| Crystal | Space group | System | Functional | Remark | Result |
|---|---|---|---|---|---|
| zincblende GeSi | - | C interstitial (C_i), ordered configuration, +1 charge state, spin moment 1 μB, carrier scattering excluded, defect density 1e20 cm⁻³ | HSE06 (partly with r²SCAN force constants) + T-matrix and Boltzmann transport | the same calculation in r2SCAN missed its lab check on dopants that give free carriers; leaves out scattering by the defect's spin or reorientation; from a small supercell, whose images affect the defect strongly; the real, disordered material conducts heat much less well | κL (300 K, massless defect, IFC perturbation only) 47.5 W/m-K |
| corundum (Al2O3) | - | substitutional Ta impurity at the Al site (Ta_Al), 1×10^20 uncharged defects per cm³, each with 2 unpaired electrons, mean over directions | r²SCAN + T-matrix and Boltzmann transport | this method missed its lab check; leaves out scattering by the defect's spin or reorientation; may not be converged in the phonon mesh | lattice thermal conductivity at 300 K with defect scattering from the mass difference only 28.0 W/m-K; lattice thermal conductivity at 300 K with defect scattering from force-constant changes only 29.7 W/m-K |
| zincblende BAs | - | substitutional Ni impurity at the B site (Ni_B), q = +1, defect density 1×10²⁰ cm⁻³, without phonon-carrier scattering | r²SCAN + T-matrix and Boltzmann transport | this method missed its lab check on dopants that give free carriers; rough, as its electronic state depends on the k-points | lattice thermal conductivity at 300 K with defect scattering from the mass difference only 304 W/m-K; lattice thermal conductivity at 300 K with defect scattering from force-constant changes only 93.9 W/m-K |
| beta-Ga2O3 | - | substitutional Be impurity at the Ga site (Be_Ga), 1 × 10²⁰ cm⁻³ defects of charge +1 on tetrahedral Ga sites, excluding scattering by free carriers, b < c < a setting | HSE06 (partly with r²SCAN force constants) + T-matrix and Boltzmann transport | the same calculation in r2SCAN missed its lab check on dopants that give free carriers; the defect's scattering is probably a little low | κL along a at 300 K 9.77 W/m-K; lattice thermal conductivity along the b axis at 300 K 15.2 W/m-K; lattice thermal conductivity perpendicular to the ab plane at 300 K 13.3 W/m-K |
| zincblende ZnTe | - | substitutional P impurity at the Zn site (P_Zn), q = +1, defect density 1×10²⁰ cm⁻³, without phonon-carrier scattering | PBEsol (partly with r²SCAN force constants) + T-matrix and Boltzmann transport | the same calculation in r2SCAN missed its lab check on dopants that give free carriers; the defect's scattering is probably a little low; from a small supercell, whose images affect the defect strongly | κL (300 K, boundary MFP 20 nm) 2.20 W/m-K; κL (300 K, boundary MFP 100 nm) 3.82 W/m-K; κL (300 K, boundary MFP 1000 nm) 5.79 W/m-K |
| 4H-SiC | P63mc | Rh on C's site, 4H polytype, quasi-cubic (k) C site, charge -1, Rh relaxed off the site, no free-carrier scattering, averaged over directions | PBEsol (partly with r²SCAN force constants) + T-matrix and Boltzmann transport | the same calculation in r2SCAN missed its lab check on dopants that give free carriers; the defect's scattering is probably a little low; from a small supercell, whose images affect the defect strongly | phonon thermal conductivity at 300 K and a defect density of 1 × 10¹⁷ cm⁻³ 418 W/m-K; κL at 300 K with 1 × 10¹⁸ defects/cm³ 379 W/m-K; phonon contribution to the thermal conductivity at 300 K with 1 × 10¹⁹ defects per cm³ 276 W/m-K; 300 K lattice thermal conductivity at a defect density of 1E20 cm-3 133 W/m-K |
| ZnInGaO4 | R3m | La on Zn's site, ordered model, charge +1, no free-carrier scattering, 1e20 defects/cm³ | r²SCAN + T-matrix and Boltzmann transport | this method missed its lab check on dopants that give free carriers; the defect's scattering is probably a little low; the real, disordered material conducts heat much less well | lattice contribution to the thermal conductivity in the c direction at 300 K 9.55 W/m-K |
| zinc-blende InAs | F-43m | interstitial Zn, charge +2, no free-carrier scattering, 1e20 defects/cm³ | r²SCAN + T-matrix and Boltzmann transport | this method missed its lab check on dopants that give free carriers; the defect's scattering is probably a little low; the host's gap nearly or wholly closes in this functional | κL (300 K, boundary MFP 20 nm) 2.59 W/m-K; κL (300 K, boundary MFP 100 nm) 5.01 W/m-K; κL (300 K, boundary MFP 1000 nm) 9.48 W/m-K |
| monoclinic ZrO2 | P2_1/c, #14 | substitutional Si impurity at the Zr site (Si_Zr), neutral, Si relaxed off-center, defect concentration 1 × 10²⁰ cm⁻³, directionally averaged | PBEsol (partly with r²SCAN force constants) + T-matrix and Boltzmann transport | the same calculation in r2SCAN missed its lab check; the host's anharmonic force constants fit less well than usual | lattice thermal conductivity at 300 K with defect scattering from the mass difference only 10.4 W/m-K; lattice thermal conductivity at 300 K with defect scattering from force-constant changes only 8.11 W/m-K |
| monoclinic HfO2 | P2_1/c, #14 | F interstitial (F_i), defects of charge -1, no scattering by free electrons or holes, mean over crystal directions | r²SCAN + T-matrix and Boltzmann transport | this method missed its lab check on dopants that give free carriers; the defect's scattering is probably a little low; the host's anharmonic force constants fit less well than usual | phonon thermal conductivity at 300 K and a defect density of 1 × 10¹⁷ cm⁻³ 13.0 W/m-K; κL at 300 K with 1 × 10¹⁸ defects/cm³ 13.0 W/m-K; phonon contribution to the thermal conductivity at 300 K with 1 × 10¹⁹ defects per cm³ 12.6 W/m-K; 300 K lattice thermal conductivity at a defect density of 1E20 cm-3 10.4 W/m-K; kL (300 K, defect conc. 1e21 cm⁻³) 5.46 W/m-K |
| β-Si3N4 | P6_3/m, #176 | substitutional As impurity at the Si site (As_Si), q = -3, As relaxed into a vacancy–As_i-like complex, phonon–electron scattering omitted, n_def = 1 × 10^20 cm^-3 | HSE06 (partly with r²SCAN force constants) + T-matrix and Boltzmann transport | the same calculation in r2SCAN missed its lab check on dopants that give free carriers; the defect's scattering is probably a little low; this method makes the pure crystal's conductivity far too high | κ_lat perpendicular to c at 300 K 51.3 W/m-K; lattice contribution to the thermal conductivity in the c direction at 300 K 80.6 W/m-K |
| wurtzite ZnO | - | N interstitial (N_i), 1 × 10^20 defects per cm^3, each with charge +1 and 2 unpaired electrons, no phonon scattering by free carriers | HSE06 (partly with r²SCAN force constants) + T-matrix and Boltzmann transport | the same calculation in r2SCAN missed its lab check on dopants that give free carriers; the defect's scattering is probably a little low; leaves out scattering by the defect's spin or reorientation; from a small supercell, whose images affect the defect strongly | κ_lat perpendicular to c at 300 K 40.4 W/m-K; lattice contribution to the thermal conductivity in the c direction at 300 K 40.7 W/m-K |
| bixbyite In2O3 | Ia-3 | Ba on In's site, S6-symmetric In site, charge -1, no free-carrier scattering, 1e20 defects/cm³ | HSE06 (partly with r²SCAN force constants) + T-matrix and Boltzmann transport | the same calculation in r2SCAN missed its lab check on dopants that give free carriers; rough, as an atom is too loosely held to be harmonic | lattice thermal conductivity at 300 K with defect scattering from the mass difference only 12.7 W/m-K |
| zincblende GaAs | F-43m, #216 | substitutional Ta impurity at the Ga site (Ta_Ga), charge state +1, 1 unpaired electron, free-carrier scattering neglected, defect concentration 1 × 10²⁰ cm⁻³ | r²SCAN + T-matrix and Boltzmann transport | this method missed its lab check on dopants that give free carriers; the defect's scattering is probably a little low; leaves out scattering by the defect's spin or reorientation; the force constants are rough; sensitive to a small gap between the defect's levels | lattice thermal conductivity at 300 K with defect scattering from force-constant changes only 22.5 W/m-K |
| wurtzite GaN | - | substitutional Cr impurity at the Ga site (Cr_Ga), 1×10^20 uncharged defects per cm³, each with 3 unpaired electrons, mean over directions | PBEsol (partly with r²SCAN force constants) + T-matrix and Boltzmann transport | the same calculation in r2SCAN missed its lab check; leaves out scattering by the defect's spin or reorientation; from a small supercell, whose images affect the defect strongly; the force constants are rough; sensitive to a small gap between the defect's levels | κL (300 K, boundary MFP 20 nm) 17.5 W/m-K; κL (300 K, boundary MFP 100 nm) 39.8 W/m-K; κL (300 K, boundary MFP 1000 nm) 68.6 W/m-K |
| BN | F-43m, #216 | Mg interstitial (Mg_i), neutral point defects, number density 1·10²⁰ cm⁻³ | HSE06 (partly with r²SCAN force constants) + T-matrix and Boltzmann transport | the same calculation in r2SCAN missed its lab check; from a small supercell, whose images affect the defect strongly | κL (300 K, boundary MFP 20 nm) 48.1 W/m-K; κL (300 K, boundary MFP 100 nm) 95.8 W/m-K; κL (300 K, boundary MFP 1000 nm) 149 W/m-K |
| C | Fd-3m, #227 | substitutional Ir atom (Ir_C), q = -1, defect density 1×10²⁰ cm⁻³, without phonon-carrier scattering | HSE06 (partly with r²SCAN force constants) + T-matrix and Boltzmann transport | the same calculation in r2SCAN missed its lab check on dopants that give free carriers; from a small supercell, whose images affect the defect strongly; the force constants are rough | lattice thermal conductivity at 300 K with defect scattering from the mass difference only 520 W/m-K; lattice thermal conductivity at 300 K with defect scattering from force-constant changes only 607 W/m-K |
| AlSb | F-43m, #216 | substitutional Co impurity at the Al site (Co_Al), 1 × 10^20 defects per cm^3, each with charge -1 and 3 unpaired electrons, no phonon scattering by free carriers | r²SCAN + T-matrix and Boltzmann transport | this method missed its lab check on dopants that give free carriers; the defect's scattering is probably a little low; leaves out scattering by the defect's spin or reorientation | lattice thermal conductivity at 300 K with defect scattering from force-constant changes only 49.4 W/m-K |